First-principles data

DD-r2SCANH with spin-orbit coupling run on NaRb2S2SbSe2 (Fmm2) finished: minimum direct energy gap less the fundamental gap with the dielectric-dependent hybrid DD-r²SCANH = 0.00 eV
DD-r2SCANH with spin-orbit coupling run on KNbS2 (R3m) finished: minimum direct energy gap less the fundamental gap with the dielectric-dependent hybrid DD-r²SCANH = 0.34 eV
DD-r2SCANH run on cubic boron nitride finished: minimum direct energy gap less the fundamental gap with the dielectric-dependent hybrid DD-r²SCANH = 4.89 eV
DD-r2SCANH run on Al2Mg3O18Si6 (Cccm) finished: minimum direct energy gap less the fundamental gap with the dielectric-dependent hybrid DD-r²SCANH = 0.00 eV
DD-r2SCANH run on CaMg3(CO3)4 (R32) finished: minimum direct energy gap less the fundamental gap with the dielectric-dependent hybrid DD-r²SCANH = 0.01 eV
DD-r2SCANH with spin-orbit coupling run on GeO6Zn4 (I-42d) finished: minimum direct energy gap less the fundamental gap with the dielectric-dependent hybrid DD-r²SCANH = 0.00 eV
DD-r2SCANH with spin-orbit coupling run on MoO9Te3 (R-3) finished: minimum direct energy gap less the fundamental gap with the dielectric-dependent hybrid DD-r²SCANH = 0.22 eV
DD-r2SCANH with spin-orbit coupling run on Al2W3(PO4)2S6 (P321) finished: minimum direct energy gap less the fundamental gap with the dielectric-dependent hybrid DD-r²SCANH = 0.08 eV
DD-r2SCANH with spin-orbit coupling run on ZrTaSiBO8 (I-4m2) finished: minimum direct energy gap less the fundamental gap with the dielectric-dependent hybrid DD-r²SCANH = 0.15 eV
DD-r2SCANH with spin-orbit coupling run on LiBTe2 (I-42d) finished: minimum direct energy gap less the fundamental gap with the dielectric-dependent hybrid DD-r²SCANH = 0.00 eV
DD-r2SCANH run on calcite-type aluminum orthoborate finished: minimum direct energy gap less the fundamental gap with the dielectric-dependent hybrid DD-r²SCANH = 0.11 eV
DD-r2SCANH with spin-orbit coupling run on ottemannite tin sesquisulfide (Pnma) finished: minimum direct energy gap less the fundamental gap with the dielectric-dependent hybrid DD-r²SCANH = 0.09 eV
DD-r2SCANH with spin-orbit coupling run on CaGa2AlON3 (P63mc) finished: minimum direct energy gap less the fundamental gap with the dielectric-dependent hybrid DD-r²SCANH = 0.00 eV
DD-r2SCANH with spin-orbit coupling run on O5PdZn4 (P2/m) finished: minimum direct energy gap less the fundamental gap with the dielectric-dependent hybrid DD-r²SCANH = 0.17 eV
DD-r2SCANH with spin-orbit coupling run on RbGeH3 (R3m) finished: minimum direct energy gap less the fundamental gap with the dielectric-dependent hybrid DD-r²SCANH = 0.03 eV
DD-r2SCANH with spin-orbit coupling run on Al2Ca3Ge3O12 garnet finished: minimum direct energy gap less the fundamental gap with the dielectric-dependent hybrid DD-r²SCANH = 0.00 eV
DD-r2SCANH with spin-orbit coupling run on zinc silicate phase III finished: minimum direct energy gap less the fundamental gap with the dielectric-dependent hybrid DD-r²SCANH = 0.00 eV
DD-r2SCANH with spin-orbit coupling run on F6SnTi (Cc) finished: minimum direct energy gap less the fundamental gap with the dielectric-dependent hybrid DD-r²SCANH = 0.00 eV
DD-r2SCANH run on Be2N3P (Cmc21) finished: minimum direct energy gap less the fundamental gap with the dielectric-dependent hybrid DD-r²SCANH = 0.14 eV
DD-r2SCANH with spin-orbit coupling run on delta-GaSe (P63mc) finished: minimum direct energy gap less the fundamental gap with the dielectric-dependent hybrid DD-r²SCANH = 0.00 eV
DD-r2SCANH run on LiCoO2 (Fd-3m) finished: minimum direct energy gap less the fundamental gap with the dielectric-dependent hybrid DD-r²SCANH = 0.00 eV
DD-r2SCANH with spin-orbit coupling run on CMgN3Y (R3m) finished: minimum direct energy gap less the fundamental gap with the dielectric-dependent hybrid DD-r²SCANH = 0.51 eV
DD-r2SCANH with spin-orbit coupling run on CdIr2Se4 (Fd-3m) finished: minimum direct energy gap less the fundamental gap with the dielectric-dependent hybrid DD-r²SCANH = 0.03 eV
DD-r2SCANH with spin-orbit coupling run on LiMgN4WY (I-4) finished: minimum direct energy gap less the fundamental gap with the dielectric-dependent hybrid DD-r²SCANH = 0.05 eV
DD-r2SCANH with spin-orbit coupling run on thallium metaphosphate (TlPO3) (P-421c) finished: minimum direct energy gap less the fundamental gap with the dielectric-dependent hybrid DD-r²SCANH = 0.08 eV
DD-r2SCANH with spin-orbit coupling run on BaN2Si (Cmce) finished: minimum direct energy gap less the fundamental gap with the dielectric-dependent hybrid DD-r²SCANH = 0.17 eV
DD-r2SCANH with spin-orbit coupling run on GaO4RhZn (Imma) finished: minimum direct energy gap less the fundamental gap with the dielectric-dependent hybrid DD-r²SCANH = 0.00 eV
DD-r2SCANH with spin-orbit coupling run on Cd2MgP2 (P-3m1) finished: minimum direct energy gap less the fundamental gap with the dielectric-dependent hybrid DD-r²SCANH = 0.28 eV
DD-r2SCANH with spin-orbit coupling run on Cd2InAlSb2Te2 (C2) finished: minimum direct energy gap less the fundamental gap with the dielectric-dependent hybrid DD-r²SCANH = 0.00 eV
DD-r2SCANH with spin-orbit coupling run on KBaBi (F-43m) finished: minimum direct energy gap less the fundamental gap with the dielectric-dependent hybrid DD-r²SCANH = 0.53 eV
DD-r2SCANH with spin-orbit coupling run on zirconium triselenide (ZrSe3) (P21/m) finished: minimum direct energy gap less the fundamental gap with the dielectric-dependent hybrid DD-r²SCANH = 0.32 eV
DD-r2SCANH run on LaNdO2(O2) (Cm) (remark: 4f levels left out) finished: minimum direct energy gap less the fundamental gap with the dielectric-dependent hybrid DD-r²SCANH = 0.11 eV